Computed values

| Compound | Space group | Functional | Remark | Electron effective mass [mₑ] |
|---|---|---|---|---|
| trigonal C₆Si₅Ti | #156 | vdW-DF-cx | - | 1.31 |
| monoclinic CrIn₂N₃ | #12 | DFT-PBEsol | doubtful: the gap is so narrow that the bands may be inverted | 0.33 |
| monoclinic AsB₄NP₂ | #6 | r²SCAN+rVV10 | doubtful | 0.50 |
| Cs2Ca2SbBi | P4mm | AK13 | doubtful | 2.17 |
| monoclinic S₄TeZr | #12 | OFR2 | - | 0.27 |
| rhombohedral IrRbSe₂ | #160 | TM | - | 0.34 |
| Hg2Mg3S5 | R3m | DFT-HSE06 | - | 0.19 |
| trigonal Ca₂P₂Sr | #164 | DFT-PBEsol | - | 0.70 |